An In atom (bonded to 5 O; 3.78 Å from the defect) at an O vacancy (charge +2; the missing O was bonded to 2 Ga and 1 Zn; nearest metals Ga at 1.8 Å, Zn at 2.0 Å, Ga at 2.1 Å, Ga at 3.3 Å and Ga at 3.7 Å) in low-density non-crystalline InGaZnO₄ (mass density 5.53 g/cm³) was studied in r²SCAN (remark: not checked against measurements; a learned potential made the glass; without the cell's charged background, about 0.2 eV higher per unit of positive charge; with the core hole its sign may differ), where its ΔEB(In 1s, initial state) with respect to the pristine-film In average equals -0.08 eV and its In 1s BE shift (initial state only, same atom, defective minus pristine) equals 0.19 eV.